Calculated properties

formula, symmetry, case, functional, remark, result, experimental value
(001)-oriented orthorhombic MoGeSi surface, "Cmcm, orthorhombic", d_slab = 9.3 Å, optB88-vdW, -, electron work function 4.28 eV, -
monoclinic Na₂Cu₂TeO₆, "C2/m, monoclinic", "vanadium on the Te site, site fraction 1/4", GGA-PBEsol, -, calculated gap between the highest occupied and lowest unoccupied levels 0.058 eV, -
trigonal TaNbW₂C₄, "P3m1, trigonal", "Sb on the Nb site (Sb(Nb)), site fraction 1/4", GGA-PBEsol, -, unit cell dimension a 3.094 Å; length of lattice vector c 10.59 Å; average distance from the dopant site to its 6 nearest neighbors 2.308 Å; atomic volume change ΔΩ/Ω_0 1.541 %, -
TlAgAl2F8, I4/mmm, -, HSE06, -, calculated bandgap energy 4.40 eV, -
HgMgS2, P3m1, "neutral S vacancy (next to 3 Hg and 1 Mg), 36-atom cell, from the pure elements", GGA-PBE, -, ΔE_f 1.41 eV, -
Si3Ge3N8, Pm, -, LDA, doubtful: it includes the strain energy of another functional's geometry, "E_mix (ref. Si₃N₄ and Ge₃N₄, both P63/m) 8.077 meV/atom", -
rhombohedral Ga₅N₂P₂As, "R3m, rhombohedral", -, PET-OMAD-S (machine-learned potential), without LO-TO splitting, highest-frequency Γ mode without LO–TO splitting 587 cm⁻¹, -
(110)-oriented chalcopyrite CuGaSe₂ surface, "I4̄2d, tetragonal", d_slab = 5.9 Å, PBE+D3(BJ), -, calculated bandgap energy 0.62 eV, bulk CuGaSe2 (I-42d): band gap 1.68 eV (bulk)
PdSe, P-3m1, "neutral Se-on-Pd antisite, 36-atom cell, Se-rich", r²SCAN, -, ΔE_f 1.36 eV, -
orthorhombic CsB₃C₅, "Amm2, orthorhombic", "neutral C antisite on the B site (C(B)) (next to 2 B and 1 C), 36-atom supercell", GGA-PBEsol, -, average outward displacement of the defect's nearest neighbors -0.096 Å; maximum displacement of a host atom from its unrelaxed position 0.191 Å, -
A15 Nb3Sn, Pm-3n, -, GGA-PBEsol, -, unit cell dimension a 5.255 Å, "a = 5.289 Å (Cr3Si type, 75 at.% Nb)"
(112̄0)-oriented rhombohedral Li₃InGa surface, "R3m, rhombohedral", d_slab = 11.5 Å, RPBE, -, electron work function 3.49 eV, -
Ge3C, P-3m1, "Sb substituting for Ge (next to 4 Ge), 1 in 24", GGA-PBE, -, substitution energy 1.38 eV, -
HfTiZr2Nb2N6, Amm2, -, GGA-PBEsol, doubtful: the cell and its end members may not have kept one structure, "E_mix (ref. HfZrNbN₃ and TiZrNbN₃, both I4mm) 3.870 meV/atom", -
monoclinic Ge₂SiN₄, "Pm, monoclinic", "neutral N vacancy (V(N)) (site 2 of 8), 42-atom supercell", GGA-PBEsol, -, total spin magnetic moment of the cell 1 Bohr magnetons; maximum atom-resolved spin moment 0.100 Bohr magnetons, -
TiNbCN, P-6m2, "neutral N vacancy (next to 1 Nb and 4 Ti), 36-atom cell", r²SCAN, -, average outward displacement of the defect's nearest neighbors 0.082 Å; maximum displacement of a host atom from its unrelaxed position 0.088 Å, -
(112̄0)-oriented rhombohedral Al₂NP surface, "R3m, rhombohedral", d_slab = 5.2 Å, HSE06, -, calculated bandgap energy 1.70 eV, -
(0001)-oriented trigonal MnFe₂Ni₉ surface, "P3̄m1, trigonal", d_slab = 12.1 Å, GGA-PBEsol, -, density of states within about 0.2 eV of the Fermi energy 0.869 states/eV per atom; degree of spin polarisation around E_F -48.96 %; maximum atom-resolved spin moment 3.022 Bohr magnetons, -
trigonal NbSi₃C₄, "P3m1, trigonal", "P on the C site (P(C)) (site 2 of 4), site fraction 1/16", GGA-PBE, -, density of states within about 0.4 eV of the Fermi energy 0.214 states/eV per atom, -
rutile VO₂, -, -, HSE06+D3(BJ)-ATM, -, maximum atom-resolved spin moment 0.826 Bohr magnetons, -
Si2CGe, P3m1, "(11-20) surface, 7.1 Å film", GGA-PBE, -, surface energy 0.77 J/m^2, -
rhombohedral InGaAl₂O₆, "R3, rhombohedral", "neutral Al vacancy (V(Al)) (site 2 of 2), 40-atom supercell, elemental reference states", MACE-MPA-0+D3(BJ) (machine-learned potential), -, ΔE_f 12.05 eV, -
triclinic Al₂In₄As₅P, "P1, triclinic", -, GGA-PBEsol, doubtful: it includes the strain energy of another functional's geometry, "E_mix (ref. In₆As₅P and Al₆As₅P, both Cm) 2.968 meV/atom", -
NbReSi, P31m, "Ge substituting for Si (6-fold site), 1 in 9", r²SCAN, -, substitution energy 1.10 eV, -
monoclinic Sn₂SeTe, "P2₁/m, monoclinic", "2D sheet, layer count 1", r2SCAN+rVV10, -, cleavage energy E_cl 0.46 J/m^2, -
monoclinic Ca₃Ga₈, "C2/m, monoclinic", -, r²SCAN, -, density of states within about 0.4 eV of the Fermi energy 0.293 states/eV per atom, -
TiGe2O6, C2, "(001) surface, 17.6 Å film", GGA-PBE, -, E_vac − E_VBM 8.12 eV, -
NbMoO4, P21/c, -, GGA-PBE, -, theoretical density 6.444 g/cm^3; mean nearest-neighbor separation 2.046 Å; unit cell dimension a 5.085 Å; unit-cell parameter b 5.063 Å; length of lattice vector c 5.063 Å; conventional unit-cell parameter β 90.86 °, -
LaAu, -, "(110) film, about 10 Å thick, with Sc for the outermost La", PBEsol+SOC, -, density of states within about 0.2 eV of the Fermi energy 0.920 states/eV per atom, -
orthorhombic Zr₂TiN₃, "Immm, orthorhombic", -, LDA, doubtful: it includes the strain energy of another functional's geometry, ΔH_f -2.21 eV per atom, -
rhombohedral InGaPAs, "R3m, rhombohedral", "Si on the As site (Si(As)) (next to 4 Ga), site fraction 1/8", GGA-PBEsol, -, substitution energy 1.18 eV, -
monoclinic Hf₂Ti₃N₅, "C2/m, monoclinic", -, AM05, -, density of states within about 0.4 eV of the Fermi energy 0.387 states/eV per atom, -